Calculated properties

1. Ni5Sn in R32, spins ferromagnetic: HISS calculated bandgap energy 0.0 eV
2. orthorhombic copper cadmium tin sulfide in No. 25, on the lattice of Cu2CdSnSe4: MVS calculated bandgap energy 0.0 eV; vs experiment: unstrained Cu2CdSnS4 (I-42m): optical gap 1.37 eV
3. C20H10Cl8O4 in P-1: rVV10 calculated bandgap energy 2.1 eV
4. tetragonal Bi2AgPd9 in No. 123, at 8 GPa: r²SCAN calculated bandgap energy 0.0 eV
5. tetragonal NbZrSi2P2 in No. 99: PBEsol calculated bandgap energy 0.0 eV
6. monoclinic Ti3Zr2Ge4 in No. 14, +2.4% biaxial strain in the (001) plane: OFR2 calculated bandgap energy 0.0 eV
7. triclinic C10H7F2N3O in No. 2, at 0.5 GPa: MGGAC calculated bandgap energy 3.8 eV
8. monoclinic C4H10N2S4 in No. 14, at 2 GPa: rVV10 calculated bandgap energy 0.2 eV
9. tetragonal PbNi9Fe2 in No. 123, on the lattice of Fe2Ni9Ge: HSE06 calculated bandgap energy 0.0 eV
10. monoclinic Pb8AgCuAu2Ni4 in No. 12: r²SCAN calculated bandgap energy 0.0 eV
11. rhombohedral CdZnTlBO3Cl2 in No. 146, at 0.5 GPa: HSE06 calculated bandgap energy 4.5 eV
12. monoclinic C14H18Au2Cl4N2 in No. 12, +1.5% biaxial strain in the (001) plane, other dimensions held: r2SCAN+D3(BJ) calculated bandgap energy 1.6 eV